According to linear response in PBEsol, Be2Hf [No. 194] has an electron-phonon coupling constant of 0.23.